Calculated properties

Crystal, Symmetry, Case, Theory, Remark, Result
Al2LaGe2, "P-3m1, No. 164", "(0001) biaxial strain, ε∥ = +1.5%, ε⊥ = 0", DFT-PBEsol, without LO-TO splitting, highest phonon wavenumber at q = 0 (without LO–TO splitting) 278 cm-1
vacancy-ordered double perovskite SnK2Cl6, "Fm-3m, No. 225", +2% uniaxial deformation along [111], DFT-PBEsol, -, E_strained − E_unstrained 0.569 meV/atom; uniaxial normal stress (compression negative) 0.425 GPa
GeS, -, sheet, DFT-PBE, -, lattice constant a 3.656 Å; avg. NN distance rNN 2.423 Å; thickness t measured between outermost atomic centres 2.563 Å; minimum distance from S to its nearest neighbors 2.423 Å; largest S–ligand distance in the first coordination shell 2.469 Å
B2 CoAl, Pm-3m, at 10 GPa, DFT-PBE, -, electronic DOS in a window of about ±0.2 eV centered on the Fermi energy 0.359 states/eV per atom